Crystal; Symmetry; Functional; Result
ScCrF6; Fm-3m; r²SCAN+U shifted to the HSE06 gap; "RI (long-wavelength limit) 1.46; optical permittivity ε_opt 2.14; refractive index at a wavelength of 589 nm 1.47; reciprocal dispersive power 63; direct absorption edge (α = 1 μm⁻¹) 6.73 eV; computed energy difference ΔE (absorption onset minus band gap) 1.19 eV"
Ni-Rh-Ir-Pt compound NiRhIrPt; P4mm; r²SCAN; "magnitude of ms(Ni) with SOC 0.57 Bohr magnetons; magnitude of ms(Rh) with SOC 0.20 Bohr magnetons"
barium calcium mercury antimonide BaCaHgSb2; Cmc21; HSE06; computed bandgap energy 0.63 eV
CaAg2Ga; Pnma; r²SCAN; heat of formation -0.33 eV/atom